DFT results

Task: estimate the r²SCAN ΔSCF on r²SCAN+rVV10 geometries result for a C atom (bonded to 3 H and C; 2.5 Å above the adsorbate-free surface's top heavy atom) of intact adsorbed acetylacetone (enol) on Mo(110), with half a layer of O in threefold hollows (2×1) (coverage 0.89 per nm²) (remark: its lab check passed, but had no case like this; at best metastable, as a reacted form is lower).
Answer: E_B(C 1s) (E_F = 0, calibrated to one experimental line) 284.95 eV

Q: What does PBEsol ΔSCF on r²SCAN+rVV10 geometries give for a Cl atom (in AlClH2N; bonded to Al; accepting an H bond from N) of the adsorbed product of the step N-AlMeCl* + NH3 → N-AlCl(NH2)* + CH4 (earlier: AlMe2Cl monomer binds at N-H and loses Me as CH4) on β-Si3N4(0001) with 6.0 NH2 and 6.0 NH per nm² (coverage 0.67 per nm²) (remark: its lab check passed, but had no case like this; the product may have lower forms)?
A: The Cl 2p3/2 core-electron binding energy (CEBE) from the adsorbate-free substrate's vacuum level on a scale anchored to one measured line is 202.58 eV.

Task: estimate the r2SCAN result for interstitial H next to interstitial H in α-SnO (space group P4/nmm) (charge +2) (remark: such values missed their lab check).
Answer: defect-induced change in the 1s binding energy of one oxygen atom 0.8 Å from the center of the defect (initial-state model, relative to the perfect crystal) 0.97 eV, defect-induced change in the 1s binding energy of one oxygen atom 2.0 Å from the center of the defect (initial-state model, relative to the perfect crystal) 1.26 eV, defect-induced change in the 1s binding energy of one oxygen atom 2.3 Å from the center of the defect (initial-state model, relative to the perfect crystal) 0.30 eV, defect-induced change in the 1s binding energy of one oxygen atom 2.9 Å from the center of the defect (initial-state model, relative to the perfect crystal) 0.23 eV, defect-induced change in the 1s binding energy of one oxygen atom 3.1 Å from the center of the defect (initial-state model, relative to the perfect crystal) 0.58 eV and defect-induced change in the 1s binding energy of one oxygen atom 3.4 Å from the center of the defect (initial-state model, relative to the perfect crystal) 0.41 eV

Task: estimate the r²SCAN-D4//ωB97X-D3(BJ) result for the gas-phase ion-pair formation e⁻ + SiF4(NMe3) → SiF4⁻ + NMe3⁺ + e⁻ (remark: not checked against measurements).
Answer: minimum energy thermochemically required for the reaction at 0 K 8.21 eV

Q: What does r²SCAN+rVV10//rev-vdW-DF2 give for Ru(C6H6)(tmm) adsorbed on Ru(0001) precovered with 12.6 O per nm² (1.59 nm² cell, tmm: trimethylenemethane) (remark: the same calculation in rev-vdW-DF2 missed its lab check on clean surfaces; includes a transfer of charge that depends on the cell, and is probably overstated; it binds differently on the clean surface)?
A: The ΔΔE_ads vs. clean surface (positive = weaker binding) is 0.85 eV.

Task: estimate the r²SCAN ΔSCF on r²SCAN+rVV10 geometries result for an F atom (bonded to Si, and to In of the surface) of intact adsorbed SiF4 on bare, unpassivated amorphous InGaZnO4 (coverage 0.86 per nm²) (remark: not checked against measurements; one small patch, and a learned potential made the glass).
Answer: E_B(F 1s) − E_B(F 1s, F bonded to Si in SiF4 gas) -3.14 eV, F 1s XPS shift due to initial-state effects, relative to Si-bound F in SiF4 vapor -0.80 eV and core-hole screening part of the F 1s CLS relative to F bonded to Si in an isolated SiF4 molecule -2.34 eV

Task: estimate the RPBE//rev-vdW-DF2 result for a layer of H(ads) on Si-terminated hex-MoSi2(10-11) (1.07 nm² cell) (remark: not checked against measurements).
Answer: E_form per adsorbate (mean, 16.9 nm⁻², H2(g) reference) -0.10 eV and E_form per adsorbate (mean, 20.6 nm⁻², H2(g) reference) 0.00 eV

Q: What does HSE06 on r²SCAN+rVV10 geometries give for Ge-doped tetragonal ZrO2 (P42/nmc) with 6.25% of the cation sites substituted (stress-free, one quasi-random Zr30Ge2O64 cell) (remark: not checked against measurements)?
A: The calculated bandgap (counting any defect levels) is 5.78 eV.